Computed values

Calculations on planar-constrained hexagonal h-GaN with 16.7% of the cations replaced by Nd (stress-free, Ga40Nd8N48 SQS supercell, one configuration) with HSE06 on r2SCAN+rVV10 geometries (remark: this method missed its lab check; 4f levels left out) yield a computed band gap (counting any defect levels) of 2.26 eV.